Formula	Space group	System	Method	Remark	Density of states within about 0.4 eV of the Fermi level [states/eV per atom]
TiC	No. 166	V_{Ti}^× defect, 32-atom simulation cell, +3% equibiaxial strain parallel to (111)	PBEsol	-	0.244
ScGaSb2	No. 166	Zn_{Ga} defect, 14.3% Zn substitution	PBEsol	-	0.654
Hf7ZrCN7	P1	O substituting for N (site 4 of 7), 1 in 14	RPBE	-	0.233
NbWMo2S8	P1	P substituting for S (site 5 of 8), 1 in 24	GFN1-xTB (tight binding)	-	0.445
In	Fm-3m	-	PBEsol	-	0.484
Hf2S2TeSe	No. 156	-	LDA	doubtful	0.181
TaWO4	No. 65	Br_{O} defect (next to 2 Ta and 1 W), 12.5% Br substitution	PBEsol	doubtful: a reported test of magnetic order or of stability may not show what is said of it	0.407
PtCuAl4	R-3m	-	r2SCAN	-	0.335
ZrNbC2	No. 166	V_{Zr}^× defect, 28 atoms per supercell	LDA	-	0.271
ThNi	No. 62	-	PBEsol	-	0.958
TiSiGe	C2/m	-	PBEsol	-	0.331
hcp Sr	-	-	PBEsol	doubtful	1.393